Simulation summary

According to r²SCAN+rVV10, AgCuInGaSe$_{4}$ (I$\bar{4}$, No. 82) has a density of 5.73 g/cm³, an energy above competing phases of 4 meV/atom and a cohesive energy of 3.50 eV/atom.

According to G₀W₀@r²SCAN, before the exciton, YTh$_{2}$SiN$_{5}$ (Ccce, No. 68) has a computed band gap by G0W0, before the exciton of 2.60 eV.

At the r²SCAN level, LaGaN$_{2}$ (I$\bar{4}$2d, No. 122) shows a density of 6.77 g/cm³, an energy above competing phases of 146 meV/atom and a cohesive energy of 5.05 eV/atom.

According to r²SCAN+rVV10, sulvanite Cu3NbS4 (P-43m) has a density of 4.25 g/cm³, an energy above competing phases of -43 meV/atom and a cohesive energy of 4.62 eV/atom.

According to a fit to the RPA's screening (on r²SCAN's bands), potassium hexafluorosilicate (K$_{2}$SiF$_{6}$) (P$\bar{3}$m1, No. 164) has an inverse range of the screening of 1.52 Å⁻¹.

According to HSE06, YAlSe$_{3}$ (Pnma, No. 62) has a computed least direct gap of 2.93 eV.

According to r²SCAN, LaAgAs (P4/nmm) has a computed band gap of 0.00 eV.

According to r²SCAN+U, (H$_{3}$O)VBr$_{3}$ (P6$_{3}$, No. 173) has a largest atomic moment of 2.57 μB, a magnetisation of 0.00 T and a lead of parallel spins over the best other order of -65 meV per magnetic atom.

According to PBEsol+DMFT at 600 K with U = 5.5 eV, paramagnetic, La2YMn3P3O3 (Pmmn) (u: 5.5, double counting: following, kelvin: 600) has a paramagnet's gap by DMFT of 0.5 eV, a paramagnet's largest lasting local moment along one axis by DMFT of 4.2 μB and a largest instantaneous local moment along one axis by DMFT of 4.33 μB.

At the r²SCAN level, Ca$_{2}$MnMoO$_{6}$ (R3, No. 146) shows a volume of 12.0 Å³ per atom.

At the r²SCAN+rVV10 level, Cs$_{2}$CuIrBr$_{6}$ (Fm$\bar{3}$m, No. 225) shows an energy of formation of -1.02 eV per atom.

According to HSE06, CuP2 (P21/c) has a computed least direct gap of 1.56 eV.